compound & system & method & remark & result \\
\hline
regular Zn–O bond near the interface between amorphous InGaZnO4 and amorphous SiO2 on top of it & 0.6 Å into the amorphous SiO2 from interface 1, total charge 0, reaction: Zn-O + H2O → Zn-OH + H-O & HSE06 + transition-state theory with a kT/h prefactor & one path at one site in one model; the bonds that change differ from those named; not checked against measurements & log10 of the ZPE-corrected forward rate constant in s⁻¹ at 125 °C -13.1; log10 of the ZPE-corrected forward rate constant in s⁻¹ at 400 °C -2.2; log10 k_r (s⁻¹, ZPE-corrected, T = 125 °C) 10.1; log10 k_r (s⁻¹, ZPE-corrected, T = 400 °C) 11.5 \\
defect-free O site near the all-amorphous interface of HfO2 on In2O3 & 2.0 Å into the amorphous HfO2 from interface 1, total charge +1, reaction: O-H → H on another O, sought towards the channel's middle & r2SCAN + transition-state theory with a kT/h prefactor & one path at one site in one model; not checked against measurements & log10 of the ZPE-corrected forward rate constant in s⁻¹ at 125 °C 10.3; log10 of the ZPE-corrected forward rate constant in s⁻¹ at 400 °C 11.6; log10 k_r (s⁻¹, ZPE-corrected, T = 125 °C) -4.7; log10 k_r (s⁻¹, ZPE-corrected, T = 400 °C) 2.7 \\
N dangling bond bonded to two Si, close to the interface of Si3N4 on (001) Si & 0.4 Å into the Si from interface 1, total charge 0, reaction: N• + H2 → N-H + H & HISS + transition-state theory with a kT/h prefactor & one path at one site in one model; the released atom ends up bonded, not free; the reactants have a lower arrangement; not checked against measurements & log10 of the ZPE-corrected forward rate constant in s⁻¹ at 125 °C 8.7; log10 of the ZPE-corrected forward rate constant in s⁻¹ at 400 °C 10.7 \\
O vacancy in the vicinity of the a-Al2O3/a-HfO2 interface & 5.5 Å into the amorphous HfO2 from interface 1, total charge +1, reaction: H in the O vacancy → the vacancy + H on a nearby anion & HSE06 + transition-state theory with a kT/h prefactor & one path at one site in one model; not checked against measurements & log10 of the ZPE-corrected forward rate constant in s⁻¹ at 125 °C -25.4; log10 of the ZPE-corrected forward rate constant in s⁻¹ at 400 °C -9.5; log10 k_r (s⁻¹, ZPE-corrected, T = 125 °C) 1.7; log10 k_r (s⁻¹, ZPE-corrected, T = 400 °C) 6.5 \\
Si dangling bond with three C back bonds near the interface of SiO2 on 4H-SiC{0001} polar faces & 0.8 Å into the 4H-SiC from interface 1, the Si face, (0001), of 4H-SiC against SiO2, total charge 0, reaction: Si• + H2O → Si-OH + H & LC-ωPBE + transition-state theory with a kT/h prefactor & one path at one site in one model; the released atom ends up bonded, not free; not checked against measurements & log10 of the ZPE-corrected forward rate constant in s⁻¹ at 125 °C -3.6; log10 of the ZPE-corrected forward rate constant in s⁻¹ at 400 °C 3.4; log10 k_r (s⁻¹, ZPE-corrected, T = 125 °C) -24.7; log10 k_r (s⁻¹, ZPE-corrected, T = 400 °C) -9.1 \\
SiO2 on strained Si0.75Ge0.25(001), lattice-matched in-plane to Si & Si dangling bond (backed by two Si and one Ge, a model of the Pb1 centre) near the interface, 1.0 Å into the Si0.75Ge0.25 from interface 1, total charge 0, reaction: Si• + HF → Si-F + H & RPBE + transition-state theory with a kT/h prefactor & one path at one site in one model; a route with other bond changes is lower; an end point may not be fully relaxed; more than one step, with one saddle converged; the path dips below its start; not checked against measurements & log10 of the ZPE-corrected forward rate constant in s⁻¹ at 125 °C -5.5; log10 of the ZPE-corrected forward rate constant in s⁻¹ at 400 °C 2.2 \\
an As dangling bond (backed by one As, one Ga and one In) near the interface of Al2O3 on As-terminated In0.5Ga0.5As(001) & 1.4 Å into the In0.5Ga0.5As from interface 2, the lower As-terminated (001) face of In0.5Ga0.5As against Al2O3, total charge 0, reaction: among the atoms of As• + HF, a step that breaks As-H and forms As-H & HISS + transition-state theory with a kT/h prefactor & one path at one site in one model; a more direct path may be much lower; the dangling bond's spin starts on another atom; more than one step, with one saddle converged; not checked against measurements & log10 of the ZPE-corrected forward rate constant in s⁻¹ at 125 °C -17.1; log10 of the ZPE-corrected forward rate constant in s⁻¹ at 400 °C -4.6 \\
Si2=N• dangling bond near the Si3N4/polar Al0.25Ga0.75N interfaces & 2.7 Å into the amorphous Si3N4 from interface 1, the metal face, (0001), of Al0.25Ga0.75N against Si3N4, total charge 0, reaction: N-H → bare N + H on a nearby anion & r2SCAN + transition-state theory with a kT/h prefactor & one path at one site in one model; not checked against measurements & log10 of the ZPE-corrected forward rate constant in s⁻¹ at 125 °C 2.3; log10 of the ZPE-corrected forward rate constant in s⁻¹ at 400 °C 6.9 \\
normal Si–Si bond close to the interface between a nitrided SiO2 film and a (001)-oriented Si substrate & 1.2 Å into the Si from interface 1, total charge 0, reaction: Si-Si + HF → Si-F + H-Si & RPBE + transition-state theory with a kT/h prefactor & one path at one site in one model; not checked against measurements & log10 of the ZPE-corrected forward rate constant in s⁻¹ at 125 °C -3.9; log10 of the ZPE-corrected forward rate constant in s⁻¹ at 400 °C 3.2; log10 k_r (s⁻¹, ZPE-corrected, T = 125 °C) -5.5; log10 k_r (s⁻¹, ZPE-corrected, T = 400 °C) 2.3 \\
O vacancy in the vicinity of the a-In3GaZn2O8/a-Al2O3 interface & 0.4 Å into the amorphous In3GaZn2O8 from interface 1, total charge 0, reaction: the O vacancy + H2 → 2 H on its cations & r2SCAN+rVV10 + transition-state theory with a kT/h prefactor & one path at one site in one model; not checked against measurements & log10 of the ZPE-corrected forward rate constant in s⁻¹ at 125 °C 5.1; log10 of the ZPE-corrected forward rate constant in s⁻¹ at 400 °C 8.5; log10 k_r (s⁻¹, ZPE-corrected, T = 125 °C) -1.7; log10 k_r (s⁻¹, ZPE-corrected, T = 400 °C) 4.5 \\
an N dangling bond (backed by two Si) near the interface of Si3N4 on the polar faces of GaN & 5.2 Å into the amorphous Si3N4 from interface 1, the Ga face, (0001), of GaN against Si3N4, total charge 0, reaction: N• + H2 → N-H + H & r2SCAN+rVV10 + transition-state theory with a kT/h prefactor & one path at one site in one model; not checked against measurements & log10 of the ZPE-corrected forward rate constant in s⁻¹ at 125 °C 6.8; log10 of the ZPE-corrected forward rate constant in s⁻¹ at 400 °C 9.6; log10 k_r (s⁻¹, ZPE-corrected, T = 125 °C) 4.8; log10 k_r (s⁻¹, ZPE-corrected, T = 400 °C) 8.3 \\
regular In–O bond near the interface between amorphous InGaZnO4 and amorphous Al2O3 on top of it & 3.3 Å into the amorphous InGaZnO4 from interface 2, total charge 0, reaction: In-O + H2O → In-OH + H-O & RPBE + transition-state theory with a kT/h prefactor & one path at one site in one model; may include a change elsewhere in the stack; not checked against measurements & log10 of the ZPE-corrected forward rate constant in s⁻¹ at 125 °C 6.6; log10 of the ZPE-corrected forward rate constant in s⁻¹ at 400 °C 9.4 \\
O vacancy in the vicinity of the a-InGa3Zn2O8/a-HfO2 interface & 0.9 Å into the amorphous HfO2 from interface 2, total charge +1, reaction: H in the O vacancy → the vacancy + H on a nearby anion & HSE06 + transition-state theory with a kT/h prefactor & one path at one site in one model; not checked against measurements & log10 of the ZPE-corrected forward rate constant in s⁻¹ at 125 °C -7.0; log10 of the ZPE-corrected forward rate constant in s⁻¹ at 400 °C 1.4 \\
dangling bond of Ge3≡Ge• type near the Ge(001)/Al2O3 interface & 0.7 Å into the Ge from interface 1, the upper (001) face of Ge against Al2O3, total charge 0, reaction: Ge-H → bare Ge + H in a nearby bond & r2SCAN + transition-state theory with a kT/h prefactor & one path at one site in one model; the bonds that change differ from those named; may include a change elsewhere in the stack; more than one step, with one saddle converged; not checked against measurements & log10 of the ZPE-corrected forward rate constant in s⁻¹ at 125 °C -0.9; log10 of the ZPE-corrected forward rate constant in s⁻¹ at 400 °C 5.0; log10 k_r (s⁻¹, ZPE-corrected, T = 125 °C) 9.7; log10 k_r (s⁻¹, ZPE-corrected, T = 400 °C) 11.2 \\
O vacancy in the vicinity of the a-InGaZn4O7/a-HfO2 interface & 5.5 Å into the amorphous HfO2 from interface 2, total charge +1, reaction: H in the O vacancy → the vacancy + H on a nearby anion & HISS + transition-state theory with a kT/h prefactor & one path at one site in one model; may include a change elsewhere in the stack; not checked against measurements & log10 of the ZPE-corrected forward rate constant in s⁻¹ at 125 °C -21.7; log10 of the ZPE-corrected forward rate constant in s⁻¹ at 400 °C -7.3 \\
O vacancy in the vicinity of the a-HfO2/a-La2O3 interface & 0.5 Å into the amorphous La2O3 from interface 1, total charge +1, reaction: H in the O vacancy → the vacancy + H on a nearby anion & r2SCAN + transition-state theory with a kT/h prefactor & one path at one site in one model; may include a change elsewhere in the stack; a lower spin state wasn't relaxed; not checked against measurements & log10 of the ZPE-corrected forward rate constant in s⁻¹ at 125 °C -25.4; log10 of the ZPE-corrected forward rate constant in s⁻¹ at 400 °C -9.5; log10 k_r (s⁻¹, ZPE-corrected, T = 125 °C) 8.7; log10 k_r (s⁻¹, ZPE-corrected, T = 400 °C) 10.6 \\
near-interface O vacancy in Al2O3/GaN(0001) & 4.8 Å into the amorphous Al2O3 from interface 1, the Ga face, (0001), of GaN against Al2O3, total charge 0, reaction: the O vacancy + H2 → 2 H on its cations & HISS + transition-state theory with a kT/h prefactor & one path at one site in one model; not checked against measurements & log10 of the ZPE-corrected forward rate constant in s⁻¹ at 125 °C -0.3; log10 of the ZPE-corrected forward rate constant in s⁻¹ at 400 °C 5.3; log10 k_r (s⁻¹, ZPE-corrected, T = 125 °C) -16.4; log10 k_r (s⁻¹, ZPE-corrected, T = 400 °C) -4.2 \\
Si dangling bond back-bonded to two Si and one O near the HfO2/Si(001) interface & 0.6 Å into the Si from interface 2, the lower (001) face of Si against HfO2, total charge +1, reaction: Si-H + H in a bond of the channel → bare Si + H2 & HISS + transition-state theory with a kT/h prefactor & one path at one site in one model; the same calculation in HSE06 missed its lab check & log10 of the ZPE-corrected forward rate constant in s⁻¹ at 125 °C -1.9; log10 of the ZPE-corrected forward rate constant in s⁻¹ at 400 °C 4.4; log10 k_r (s⁻¹, ZPE-corrected, T = 125 °C) 2.9; log10 k_r (s⁻¹, ZPE-corrected, T = 400 °C) 7.2 \\
near-interface O vacancy in Al2O3/Al0.25Ga0.75N(0001) & 2.7 Å into the amorphous Al2O3 from interface 1, the Ga face, (0001), of Al0.25Ga0.75N against Al2O3, total charge +1, reaction: H in the O vacancy → the vacancy + H on a nearby anion & r2SCAN + transition-state theory with a kT/h prefactor & one path at one site in one model; not checked against measurements & log10 of the ZPE-corrected forward rate constant in s⁻¹ at 125 °C -17.0; log10 of the ZPE-corrected forward rate constant in s⁻¹ at 400 °C -4.5 \\
O-vacancy center near the dielectric/semiconductor interface of HfO2/SiO2/s-Si0.5Ge0.5(001) (strained to Si) & 0.3 Å into the Si0.5Ge0.5 from interface 1, the upper (001) face of Si0.5Ge0.5 against SiO2, total charge 0, reaction: Si-Si + H2 → Si-H + H-Si & r2SCAN + transition-state theory with a kT/h prefactor & one path at one site in one model; not checked against measurements & log10 of the ZPE-corrected forward rate constant in s⁻¹ at 125 °C -16.5; log10 of the ZPE-corrected forward rate constant in s⁻¹ at 400 °C -4.3; log10 k_r (s⁻¹, ZPE-corrected, T = 125 °C) -4.9; log10 k_r (s⁻¹, ZPE-corrected, T = 400 °C) 2.6 \\
O vacancy in the vicinity of the a-InGaZn4O7/a-Al2O3 interface & 0.2 Å into the amorphous Al2O3 from interface 1, total charge 0, reaction: the O vacancy + H2 → 2 H on its cations & r2SCAN+rVV10 + transition-state theory with a kT/h prefactor & one path at one site in one model; not checked against measurements & log10 of the ZPE-corrected forward rate constant in s⁻¹ at 125 °C 5.8; log10 of the ZPE-corrected forward rate constant in s⁻¹ at 400 °C 8.9; log10 k_r (s⁻¹, ZPE-corrected, T = 125 °C) -4.5; log10 k_r (s⁻¹, ZPE-corrected, T = 400 °C) 2.9 \\
Si dangling bond with mixed Ge/O/Si backbonding near the interface of a HfO2/SiO2 stack on Si0.75Ge0.25(001) pseudomorphic to Si & 0.6 Å into the Si0.75Ge0.25 from interface 1, the upper (001) face of Si0.75Ge0.25 against SiO2, total charge 0, reaction: Si• + H2S → Si-SH + H & HISS + transition-state theory with a kT/h prefactor & one path at one site in one model; the released atom ends up bonded, not free; an end point may not be fully relaxed; more than one step, with one saddle converged; not checked against measurements & log10 of the ZPE-corrected forward rate constant in s⁻¹ at 125 °C 6.7; log10 of the ZPE-corrected forward rate constant in s⁻¹ at 400 °C 9.5 \\
regular Hf-O bond near the interface of orthorhombic Hf0.5Zr0.5O2(100) on amorphous SiO2 & 0.2 Å into the orthorhombic Hf0.5Zr0.5O2 from interface 1, total charge 0, reaction: among the atoms of Hf-O + H2O, a step that breaks Hf-O, O-Si and O-H and forms O-H & HISS + transition-state theory with a kT/h prefactor & one path at one site in one model; a more direct path may be much lower; not checked against measurements & log10 of the ZPE-corrected forward rate constant in s⁻¹ at 125 °C 1.3; log10 of the ZPE-corrected forward rate constant in s⁻¹ at 400 °C 6.3; log10 k_r (s⁻¹, ZPE-corrected, T = 125 °C) 4.9; log10 k_r (s⁻¹, ZPE-corrected, T = 400 °C) 8.4 \\
O vacancy in the vicinity of the a-In3GaZn2O8/a-HfO2 interface & 2.8 Å into the amorphous In3GaZn2O8 from interface 2, total charge +2, reaction: H in the O vacancy + H on a nearby anion → the vacancy + H2 & HISS + transition-state theory with a kT/h prefactor & one path at one site in one model; the reactants have a lower arrangement; not checked against measurements & log10 of the ZPE-corrected forward rate constant in s⁻¹ at 125 °C 4.9; log10 of the ZPE-corrected forward rate constant in s⁻¹ at 400 °C 8.4 \\
a regular Si-O bond near the interface of SiO2 on GaN(1-100) & 1.3 Å into the amorphous SiO2 from interface 1, total charge 0, reaction: Si-O + H2 → Si-H + H-O & HISS + transition-state theory with a kT/h prefactor & one path at one site in one model; not checked against measurements & log10 of the ZPE-corrected forward rate constant in s⁻¹ at 125 °C -27.6; log10 of the ZPE-corrected forward rate constant in s⁻¹ at 400 °C -10.8; log10 k_r (s⁻¹, ZPE-corrected, T = 125 °C) -5.1; log10 k_r (s⁻¹, ZPE-corrected, T = 400 °C) 2.5 \\
Ge dangling bond back-bonded to two Ge and one O near the GeO2/Ge(001) interface & 0.9 Å into the Ge from interface 1, total charge 0, reaction: Ge-H + H′2 → Ge-H′ + HH′ & r2SCAN + transition-state theory with a kT/h prefactor & one path at one site in one model; an end point may not be fully relaxed; more than one step, with one saddle converged; not checked against measurements & log10 of the ZPE-corrected forward rate constant in s⁻¹ at 125 °C -17.8; log10 of the ZPE-corrected forward rate constant in s⁻¹ at 400 °C -5.0 \\
O vacancy near the interface of a Hf0.5Zr0.5O2 and SiO2 bilayer on Si(001), Hf0.5Zr0.5O2 outermost & 0.1 Å into the amorphous SiO2 from interface 2, the first interface of SiO2 with Hf0.5Zr0.5O2, total charge 0, reaction: the O vacancy + H2 → 2 H on its cations & RPBE + transition-state theory with a kT/h prefactor & one path at one site in one model; not checked against measurements & log10 of the ZPE-corrected forward rate constant in s⁻¹ at 125 °C 10.2; log10 of the ZPE-corrected forward rate constant in s⁻¹ at 400 °C 11.6; log10 k_r (s⁻¹, ZPE-corrected, T = 125 °C) -16.2; log10 k_r (s⁻¹, ZPE-corrected, T = 400 °C) -4.1 \\
defect-free O site near the all-amorphous interface of Al2O3 on InGa3Zn2O8 & 3.0 Å into the amorphous Al2O3 from interface 1, total charge +1, reaction: O-H → H on another O, sought towards the channel's middle & HISS + transition-state theory with a kT/h prefactor & one path at one site in one model; not checked against measurements & log10 of the ZPE-corrected forward rate constant in s⁻¹ at 125 °C 5.0; log10 of the ZPE-corrected forward rate constant in s⁻¹ at 400 °C 8.5; log10 k_r (s⁻¹, ZPE-corrected, T = 125 °C) 9.1; log10 k_r (s⁻¹, ZPE-corrected, T = 400 °C) 10.9 \\
regular Hf-O bond near the interface of monoclinic HfO2(001) on amorphous SiO2 & 0.3 Å into the monoclinic HfO2 from interface 1, total charge 0, reaction: Hf-O + HF → Hf-F + H-O & RPBE + transition-state theory with a kT/h prefactor & one path at one site in one model; the bonds that change differ from those named; not checked against measurements & log10 of the ZPE-corrected forward rate constant in s⁻¹ at 125 °C 10.8; log10 of the ZPE-corrected forward rate constant in s⁻¹ at 400 °C 11.9 \\
O vacancy in the vicinity of the a-SiO2/a-ZrO2 interface & 1.5 Å into the amorphous SiO2 from interface 1, total charge +1, reaction: H in the O vacancy → the vacancy + H on a nearby anion & HSE06 + transition-state theory with a kT/h prefactor & one path at one site in one model; may include a change elsewhere in the stack; not checked against measurements & log10 of the ZPE-corrected forward rate constant in s⁻¹ at 125 °C -18.0; log10 of the ZPE-corrected forward rate constant in s⁻¹ at 400 °C -5.2; log10 k_r (s⁻¹, ZPE-corrected, T = 125 °C) 8.9; log10 k_r (s⁻¹, ZPE-corrected, T = 400 °C) 10.8 \\
N dangling bond bonded to two Si, close to the interface of Si2N2O on (001) Si & 4.7 Å into the amorphous Si2N2O from interface 2, total charge 0, reaction: N-H + H′2 → N-H′ + HH′ & HSE06 + transition-state theory with a kT/h prefactor & one path at one site in one model; not checked against measurements & log10 of the ZPE-corrected forward rate constant in s⁻¹ at 125 °C -20.9; log10 of the ZPE-corrected forward rate constant in s⁻¹ at 400 °C -6.9; log10 k_r (s⁻¹, ZPE-corrected, T = 125 °C) -20.9; log10 k_r (s⁻¹, ZPE-corrected, T = 400 °C) -6.8 \\
Si dangling bond back-bonded to two Si and one O near the HfSiO4/Si(001) interface & 0.6 Å into the Si from interface 2, the lower (001) face of Si against HfSiO4, total charge 0, reaction: Si• + H2 → Si-H + H & r2SCAN + transition-state theory with a kT/h prefactor & one path at one site in one model; the released atom ends up bonded, not free; the same calculation in HSE06 missed its lab check & log10 of the ZPE-corrected forward rate constant in s⁻¹ at 125 °C 5.0; log10 of the ZPE-corrected forward rate constant in s⁻¹ at 400 °C 8.5; log10 k_r (s⁻¹, ZPE-corrected, T = 125 °C) 1.2; log10 k_r (s⁻¹, ZPE-corrected, T = 400 °C) 6.2 \\